Calculated properties

* pristine monoclinic HfO2(001), surface Hf atom (bonded to 4 O, and to 2 F of the adsorbate; 0.8 Å below the adsorbate-free surface's top heavy atom) beside reacted BF3 (split into BF2 (on Hf and O) and F (on Hf)), at a coverage of 0.95/nm²: r2SCAN ΔSCF on r2SCAN+rVV10 geometries (remark: its lab check passed, but had no case like this; the surface is metastable, as it has a lower form; its calibration, in a metal, may not carry over; other products may be lower; less sure for a transition metal in a compound) BE(Hf 4f7/2) relative to E_vac of the surface prior to adsorption (single-line experimental calibration) 22.39 eV
* reaction Al(Me-amd)I2* → Al(Me-amd)I* + I* on Al-terminated NiAl(100), Me-amd: N,N'-dimethylacetamidinate: r2SCAN+rVV10//rev-vdW-DF2 (remark: the same calculation in rev-vdW-DF2 missed its lab check; a bond is so stretched that an adsorbate may be little more than its pieces; close to its periodic image, so may depend on the cell's size; no saddle was found on the path) peak energy of the proposed reaction pathway with respect to the adsorbed reactant 0.16 eV
* Pca21 ZrO2 with Se replacing 3.12% of the anions, Zr32O62Se2 cell relaxed to zero stress, P reversal in 32 f.u., lowest-energy path obtained with no constraints imposed: r2SCAN+rVV10 average volume per cation in the transition-state structure 34.69 Å³, calculated VBM–CBM gap (at the transition state) 2.38 eV
* boron in place of carbon close to where SiO2 meets the polar surfaces of the 4H polytype of SiC, in 4H-SiC at a depth of 1.3 Å from its Si-face (0001) interface with SiO2 (no. 1), 4 Si in the site's first shell: HSE06 (remark: one site in one model) total spin magnetic moment (q = 0) 1 μ_B, nearest-neighbor distance of the B atom, to Si, charge state 0 1.963 Å, IAO charge of the B atom, charge state 0 -1.01 e, largest Hirshfeld atomic magnetic moment, on B, in charge state 0 0.26 μ_B
* 4H-silicon carbide (#186), F(i)-Va(Si) complex, at a cubic (k) Si lattice site, total spin moment 2 μB in the -1 charge state and 1 μB in the -2 charge state: DD-r2SCAN (remark: the spin is unsure) (1−/2−) thermodynamic transition level above the valence band edge 2.64 eV, (1−/2−) thermodynamic transition level below the conduction band edge 0.86 eV
* near-interface O vacancy in Al2O3/Si(001), 0.5 Å into the amorphous Al2O3 from interface 2, the lower (001) face of Si against Al2O3, total charge +1, reaction: H in the O vacancy → the vacancy + H on a nearby anion: HISS + transition-state theory with a kT/h prefactor (remark: one path at one site in one model; the products have a lower arrangement; not checked against measurements) log10 of the ZPE-corrected reverse rate constant in s⁻¹ at 125 °C -8.7, log10 of the ZPE-corrected reverse rate constant in s⁻¹ at 400 °C 0.4
* Be/Ge co-doped rocksalt GaN with 12.5% Be and 12.5% Ge on the cation sites, relaxed lattice parameters and positions (zero stress), one Ga36Be6Ge6N48 SQS, no configurational averaging: r2SCAN+rVV10 effective coordination number of Ga 5.7, average bond length lav of Ga 2.092 Å, effective coordination number of Ge 5.7, average bond length lav of Ge 2.017 Å, effective coordination number of Be 3.0, average bond length lav of Be 1.707 Å
* cubic scandia, Zr(Sc)-F(O) complex, charge -2, on the Sc site with 6 O at 2.08 to 2.16 Å, atom: O with 3 Sc at 2.05 to 2.21 Å and 1 Zr at 2.06 Å, 2.1 Å from the defect: PBEsol ΔSCF on r2SCAN geometries (remark: such values missed their lab check) O 1s BE shift vs. pristine crystal -0.23 eV
* amorphous In-Ga-Zn oxide (In:Ga:Zn = 1:1:4), Zn atom (neighbours O at 1.89, 1.92 and 2.05 Å; nearest metal Ga at 2.87 Å; 2.05 Å from the defect) at an O vacancy with one H 2.5 Å away (charge 0; as H on metal; the missing O was bonded to 1 In, 1 Ga and 2 Zn; the metals nearest to the vacant site are Ga at 1.8 Å, Zn at 2.1 Å, In at 2.4 Å, Zn at 2.5 Å and Ga at 3.3 Å): r2SCAN (remark: not checked against measurements; a learned potential made the glass; the isotropic part lacks core polarization; this form is never the stable one in HSE06) zinc-67 isotropic hyperfine constant 55.7 MHz, ⁶⁷Zn hyperfine tensor eigenvalue closest to zero 46.3 MHz, intermediate-magnitude principal value of the ⁶⁷Zn hyperfine tensor 50.9 MHz, largest-magnitude principal component of the zinc-67 hyperfine interaction 70.0 MHz
* Ti(CH3)Cl3* → TiCl3* + CH3* on silicon-terminated C54-TiSi2(111) with 8.8 preadsorbed Si atoms/nm², slab cell with a surface area of 1.36 nm²: RPBE//rev-vdW-DF2 ETS relative to the gas-phase reactant 0.89 eV, change in transition-state energy from the clean surface, with both energies relative to the gas 0.38 eV
* amorphous In-Zn-O with In:Zn = 1:2, O atom (neighbours Zn at 1.96 Å (which has 4 O), In at 2.06 Å (5 O), In at 2.09 Å (6 O); 2.58 Å from the defect) at an O vacancy with two H 4.3 Å away (charge 0; as two H on metals; the missing O was bonded to 4 In; the metals nearest to the vacant site are In at 2.2 Å, In at 2.7 Å, In at 2.7 Å, In at 2.9 Å and Zn at 3.0 Å): LAK ΔSCF on r2SCAN geometries (remark: not checked against measurements; a learned potential made the glass; includes a lasting rearrangement of the glass) O 1s XPS binding energy shift vs. the mean over O atoms in the defect-free film -0.15 eV
* polar orthorhombic zirconium dioxide, point defect Nb(Zr), dopant-favourable growth limit, (Δμ_Nb, Δμ_Zr) = (-0.82, -3.63) eV with respect to the elements: r2SCAN with HSE06 band edges (remark: an unsure finite-size correction; not checked against measurements) energy of formation for net charge -5 with the electron chemical potential at the VBM 25.56 eV
* dissociation of adsorbed Ni(CH2CHCH2)2 into adsorbed Ni(CH2CHCH2)(CH2CHCH) and adsorbed H on Ni-terminated δ-Ni2Si(100), axes ordered b < a < c, at a N(CH3)2 precoverage of 2.9 nm⁻², slab cell with a surface area of 1.05 nm²: RPBE//rev-vdW-DF2 (remark: the layer rearranges into a higher form than its reference, and a lower one may exist; an adsorbed state may be short-lived; the reactant is unbound in this method, so this means little) Ea from the adsorbed reactant 0.93 eV
* Mo3Si (Pm-3n), Li migration by the vacancy mechanism, on Mo's site, paired with a vacancy of Mo: PBEsol on r2SCAN geometries (remark: not checked against measurements; activation energies built on it missed their lab check) activation energy for migration in three dimensions 2.42 eV, highest transition-state energy among the impurity hops, referenced to the ground-state impurity–vacancy complex 1.22 eV
* SiO2(101) (α-cristobalite, single SiOH: 4.9 nm⁻²), Y atom (in C12H14Y; bonded to 10 C, and to 2 O of the surface) of the adsorbed product of the step O-H* + Y(MeCp)3 → O-Y(MeCp)2* + MeCpH, at a coverage of 0.61/nm²: HSE06 ΔSCF on r2SCAN+rVV10 geometries (remark: its lab check passed, but had no case like this; its calibration, in a metal, may not carry over; the product may have lower forms; less sure for a transition metal in a compound) BE(Y 3d5/2) relative to E_vac of the surface prior to adsorption (single-line experimental calibration) 162.27 eV
* thermal ALD of NiSi on Ni/Si-terminated NiSi(111) from Ni(dmap)2, then SiH3CH3, doses: 10 Pa for 2 s then 100 Pa for 10 s, with 5 s purges, dmap: 1-dimethylamino-2-propoxide: a mean-field microkinetic model on optB88-vdW//rev-vdW-DF2 (worse than guessing on published processes) (remark: this model missed its lab check; the precursor already loosens a ligand as it lands; the model has no sink for the precursor's carbon, so any that stays limits growth; saturation is unsure, as dense layers rebuild the surface; no growth of NiSi, with solid SiO2 favoured; that may be false, as this functional puts deposition too far uphill; not yet steady) net Ni deposition per ALD cycle at 400 °C 0.00 atoms/nm², net Si deposition per ALD cycle at 400 °C 0.11 atoms/nm²
* rock-salt magnesia, point defect Ni(Mg), charge -1, spin 1/2, about D2h symmetry, nucleus: Mg with 6 O at 1.99 to 2.12 Å, 4.23 Å from the atom with the most spin, mean of 2 alike: r2SCAN on HSE06 geometries (remark: the isotropic part lacks core polarization) ²⁵Mg Fermi contact term a_iso -0.54 MHz, anisotropic ²⁵Mg hyperfine coupling constant b (A∥ = a + 2b) -0.11 MHz
* cubic zinc(II) selenide, point defect H(i), charge state +1: PBEsol (remark: its small supercell probably lowers the symmetry) distance between H and its nearest Se neighbour 1.50 Å, distance between H and its nearest Zn neighbour 2.03 Å, interatomic distance r between H and its 2nd–4th closest Zn atoms 3.16 Å, interatomic distance r between H and its 2nd–4th closest Se atoms 3.21 Å
* hexagonal Re (rhenium) (#194), freestanding (10-10) thin film (t = 0.72 nm), 6 atomic layers, both surfaces Re-terminated and cleaved 0.80 Å above the next layer, T = 300 K, transport along [1-210]: RPBE on rescaled r2SCAN geometries (remark: not checked against measurements) ballistic conductance per unit width at E − EF = -0.2 eV 14.1 G₀/nm, ballistic conductance per unit width at E − EF = -0.1 eV 13.1 G₀/nm, ballistic conductance per unit width at E − EF = +0.1 eV 11.7 G₀/nm, ballistic conductance per unit width at E − EF = +0.2 eV 12.0 G₀/nm
* a-Ga2O3, O atom (bonded to 3 Ga; 3.94 Å from the defect) at interstitial H (charge -1; as a hydroxyl; nearest metals Ga at 2.4 Å, Ga at 2.6 Å, Ga at 3.0 Å, Ga at 3.4 Å and Ga at 3.4 Å): LAK on r2SCAN geometries (remark: such values missed their lab check; a learned potential made the glass; metals trap two of the electrons; includes a lasting rearrangement of the glass) electric quadrupole coupling constant C_Q of the O-17 nucleus 6.38 MHz
* SiMe3(NHSiMe3) adsorbed on GaN(0001), with NH2 on three in four of the top Ga atoms and NH3 on the rest, associative (non-dissociative) adsorption at 0.95 nm⁻²: rev-vdW-DF2//r2SCAN+rVV10 (remark: not checked against measurements; the slab has an unscreened polarization field) adsorption energy (negative if bound) -0.52 eV
* InN (space group P6_3mc) doped with 8.9×10²⁰ cm⁻³ of Sn replacing 2.78% of the In atoms, regularly spaced neutral dopants, constrained to the pristine r2SCAN cell, no SO coupling: TASK on r2SCAN geometries (remark: not checked against measurements) cell volume times rms matrix element of the dopant potential between conduction states separated by 0.55 Å⁻¹ and lying 1.44 eV from the band edge 48 eV Å³
* antipolar orthorhombic (Pbca) HfO2 with Sc on 3.12% of the cation sites and H on 1.56% of the anion sites, stress-free, one quasi-random Hf31ScO63H cell: r2SCAN+rVV10 mean Bader net atomic charge on scandium 2.11 e, mean Bader net atomic charge on hafnium 2.73 e, mean Bader net atomic charge on oxygen -1.37 e, mean Bader net atomic charge on hydrogen -0.66 e
* amorphous InGaZnO_x (In/Ga/Zn molar ratio 1/3/6), O atom (bonded to 2 Ga and 2 Zn; 2.73 Å from the defect) at an O vacancy (charge +2; the missing O was bonded to 1 Ga and 3 Zn; nearest metals Zn at 2.3 Å, Zn at 2.5 Å, Zn at 2.6 Å, Ga at 2.8 Å and Zn at 3.2 Å): r2SCAN (remark: not checked against measurements; a learned potential made the glass; includes a lasting rearrangement of the glass; without the cell's charged background, about 0.2 eV higher per unit of positive charge; with the core hole its sign may differ) O 1s XPS binding energy shift (initial-state approximation) referenced to the mean of all O sites in the defect-free film 0.49 eV, initial-state chemical shift of the O 1s XPS binding energy from the same atom's defect-free value 0.00 eV